First-principles data

With hybrid DFT (HSE06), we obtain for Ca$_6$SeTe$_2$S$_3$ in #5 an energy of mixing from Ca6SeTe5 and Ca6SeS5 in the C2/m structure of 47.30 meV/atom.